First-principles data

formula  symmetry  case  method  specific surface energy [J m-2]
NiPt  R-3m  (11-20) surface, 8.0 Å film  DFT (PBEsol)  2.4
SnO2  P3121  (0001) surface, 8.3 Å film  DFT (PBEsol)  0.5